Simulation summary

AlP:Be (F-43m, N_Be = 3.8×10²⁰ cm⁻³, 1.56% of Al sites), periodic neutral impurities, r2SCAN lattice of the undoped host, spin-orbit coupling neglected | HSE06 on r2SCAN geometries (remark: not checked against measurements) | height of the valence-band maximum (VBM) above the Fermi energy 0.086 eV | Fermi level position below the conduction band minimum 2.335 eV
ZnSe (F-43m) with Li on 6.25% of the Zn sites (1.4×10²¹ cm⁻³), periodic array of neutral dopants, at the undoped r2SCAN lattice, no spin-orbit coupling | LAK on r2SCAN geometries (remark: not checked against measurements) | VBM position above EF in the charged, jellium-compensated undoped cell with the same hole count 0.219 eV
Ge (Fd-3m) with Mg on 3.12% of the Ge sites (1.4×10²¹ cm⁻³), periodic array of neutral dopants, at the undoped r2SCAN lattice, no spin-orbit coupling, conduction band edge taken at L | r²SCAN (remark: not checked against measurements) | VBM position above EF in the charged, jellium-compensated undoped cell with the same hole count 0.723 eV
InAs (F-43m) with Sn on 6.25% of the As sites (1.1×10²¹ cm⁻³), periodic array of neutral dopants, at the undoped r2SCAN+rVV10 lattice, no spin-orbit coupling | HSE06 on r2SCAN geometries (remark: not checked against measurements) | EF depth below EV (undoped host in the RBA, same hole density p) 0.295 eV | N(EF) of the undoped host with rigid bands at the same hole concentration 6e+21 per eV per cm³